{"compound": "PbGe2SeTe2", "space_group": "Immm", "method": "LDA", "remark": "doubtful: it includes the strain energy of another functional's geometry", "ΔHf [eV/atom]": -0.18}
{"compound": "Cd2TaTi3C2", "space_group": "P3m1, no. 156", "method": "PBEsol", "ΔHf [eV/atom]": -0.57}
{"compound": "Zn2HgBeS4", "space_group": "R3m, no. 160", "method": "HSE06", "remark": "doubtful: it includes the strain energy of another functional's geometry", "ΔHf [eV/atom]": -0.73}
{"compound": "Cu2PdSi", "space_group": "I-4m2, no. 119", "method": "r2SCAN", "ΔHf [eV/atom]": -0.21}